Computed values

Compound  Space group  Case  Theory  Remark  Result  observed
GeSb2STe3  -  sheet  HSE06 hybrid DFT  doubtful  ionization potential 5.09 eV  -
rhombohedral GaInSc2O6  R3  substitutional Si impurity at the Ga site (SiGa), on 1 of 4 sublattice sites  r2SCAN meta-GGA  -  substitution energy 0.31 eV  -
tetragonal MgK2Cl4  I4/mmm  -  HSE06@PBE  -  calculated band gap E_g 6.34 eV  -
(1 0 0) orthorhombic Si3GeSn2 surface  Imm2  8.2-Å-thick slab passivated with hydrogen  DFT (PBE)  -  ionization potential 4.46 eV  -
3R-MoS2  -  ultrathin sheet, 3 ML  PBE+D3(BJ)  doubtful  E_vac − E_CBM 4.32 eV  MoS2 (P63/mmc): electron affinity 4 eV
trigonal Mg6S4SeTe  P3m1  -  HSE06 hybrid DFT  -  calculated maximum gap around the Fermi energy 2.118 eV; calculated energy of the lowest unoccupied state relative to the highest occupied state 2.118 eV  -
Cd3S2Se  Cm  -  HSE06 hybrid DFT  -  calculated maximum gap around the Fermi energy 1.956 eV; calculated energy of the lowest unoccupied state relative to the highest occupied state 1.956 eV  -
cubic Na4HF3  Pm-3m  -  DFT (PBEsol)  -  formation energy per atom -2.09 eV per atom  -
(0001) 2H-Ag surface  -  14.1 Å thick film  SCC-DFTB (tight binding)  -  near-Fermi-level density of states (DOS, window half-width ≈ 0.2 eV) 0.354 states/eV per atom  -
In3P2As  P3m1  neutral In interstitial, 24-atom cell, from the pure elements  MACE-MPA-0+D3(BJ) (machine-learned potential)  -  E_form 2.54 eV  -
Sn5Ge3Si2  Cm  Al substituting for Ge (next to 2 Si and 2 Sn), 11.1% Al  DFT (PBE)  -  near-Fermi-level density of states (DOS, window half-width ≈ 0.4 eV) 0.132 states/eV per atom  -
SnGe7SSe7  Pm  neutral Ge interstitial, 32-atom cell, from the pure elements  rVV10  -  E_form 1.62 eV  -
InAu3O2  R-3m  (0001) surface, 13.5 Å film  DFT (PBEsol)  -  surface energy 0.13 J m-2  -
(0 1 0) monoclinic AlB3N2P2 surface  Cm  7.6 Å thick film  DFT (PBEsol)  -  surface energy 0.72 J m-2  -
cubic AlMoTi2  Fm-3m  -  DFT (PBEsol)  -  atomic volume 15.6 Å³ per atom  -
(0 0 1) rock-salt PbSe surface  -  18.3 Å thick film  HSE03  -  ionization potential 4.59 eV  -
monoclinic GeP  C2/m  ultrathin sheet, 2 ML  optB86b-vdW  -  E_vac − E_CBM 4.34 eV  -
(0 0 1) tetragonal GaLiO2 surface  I41/amd  10.7 Å thick film  DFT-LDA  -  ionization potential 5.91 eV  -
hexagonal ordered In0.5Ga0.5S  P-6m2  neutral vacancy on the S sublattice (VS) (next to 3 In), 32 atoms per supercell  PBE+D3(BJ)  -  avg. 1NN radial relaxation around the defect (+ outward, − inward) -0.237 Å; largest host-atom relaxation distance 0.240 Å  -
(11-20) hexagonal ordered Ta0.5Nb0.5C surface  P-6m2  11.0 Å thick film  r2SCAN meta-GGA  -  near-Fermi-level density of states (DOS, window half-width ≈ 0.2 eV) 0.278 states/eV per atom  -
orthorhombic ordered GaP0.25As0.75  Amm2  -  DFT (PBEsol)  -  unit cell dimension a 3.961 Å; lattice parameter b 7.925 Å; c 11.21 Å; D_calc 5.046 g/cm3; nearest-neighbor distance averaged over all atoms 2.405 Å; avg. distance from Ga to its 4 NNs 2.427 Å  -
monoclinic Al8TaNb2Ti  Cm  -  DFT (PBEsol)  -  formation energy per atom -0.34 eV per atom  -
monoclinic Sn3TiS4Te2Se2  C2/m  -  PET-OMAD-S (machine-learned potential)  -  arithmetic mean of the Voigt and Reuss shear moduli 17.44 GPa; aggregate Young's modulus Y (VRH) 45.26 GPa; highest zone-center phonon frequency of the computed cell 310.1 1/cm; mixing enthalpy with respect to C2/m TiSn3S4Te4 and C2/m TiSn3S4Se4 -3.530 meV per atom; Poisson's ratio (Voigt–Reuss–Hill average) 0.298; v_L (polycrystal) 3.410 km s⁻¹  -
monoclinic HfSSe  P21/m  ultrathin sheet, 3 ML  PBE+D3(BJ)  -  directional harmonic mean hole mass ⟨1/m_h*⟩⁻¹ 0.210 m_e  -